Calculated properties

harmonic transition-state theory on rev-vdW-DF2 gives the reaction TiF3* → TiF2* + F* on Si/Ti-terminated C54-TiSi2(131) (axes a < b < c) (remark: this method missed its lab check on barriers) a log10 of the forward rate constant in s⁻¹ at 200 °C of 1.6, a log10 of the forward rate constant in s⁻¹ at 300 °C of 3.5, a log10 of the forward rate constant in s⁻¹ at 400 °C of 4.9 and a log10(k_rev/s⁻¹) at 300 °C, per site at unit coverages of 3.3.

harmonic transition-state theory on r2SCAN+rVV10//rev-vdW-DF2 gives the reaction MoH2Cp2* → MoH2(cyclo[CCHCHCHCH])(Cp)* + H* on Si-terminated tetragonal MoSi2(112) precovered with 4.8 CH3 per nm² (1.65 nm² cell) (remark: the same calculation in rev-vdW-DF2 missed its lab check on clean surfaces' barriers; may be too fast, as any rise to the separated fragments isn't counted) a log10 of the forward rate constant in s⁻¹ at 200 °C of -4.3, a log10 of the forward rate constant in s⁻¹ at 300 °C of -1.5, a log10 of the forward rate constant in s⁻¹ at 400 °C of 0.4 and a log10 of the probability of reaction per impinging gas molecule at 300 °C, provided the layer does not block it of -14.8.